Simulation summary

MnCuTlSe2 (space group #119) by DFT (r2SCAN) (remark: or more) -> effective hole mass mh* along the direction of largest mass 50 mₑ
In2PSBr (space group #156) by r2SCAN+rVV10 -> effective hole mass mh* along the direction of largest mass 7.18 mₑ, vertical energy spacing from the valence band edge to the next band below 0.00 eV, minimum interband spacing to the next-higher band over near-edge electron states 1.68 eV, minimum splitting between the top two valence bands near the VBM 0.00 eV, mean conduction-band effective mass parallel to the layers 0.16 mₑ